compound; symmetry; system; method; remark; result
monoclinic HfO2; P2_1/c, #14; (H_i–Ba_Hf) defect complex, C1 geometry, q = -1; HSE06 at r²SCAN's lattice; -; "length of the defect's H-O bond 0.973 Å; H...O separation between the hydrogen of the defect and the closest acceptor it points towards 1.834 Å"
hydrolytic Si–N scission mediated by aqueous NH3 in a Si(NH2)2(OH)-NHSiH3 cluster representing silicon nitride; -; 1 M etchant, 3 more waters treated explicitly, associative channel; LC-ωPBE-D3(BJ)/SMD//B3LYP-D4; "this method missed its lab check; the change with temperature is unreliable; ωB97M-V's Si-N barriers are far below those from measured etch rates"; base-10 logarithm of the per-bond Eyring rate in s⁻¹ at 80 °C and an etchant concentration of 1 mol L⁻¹ 3.2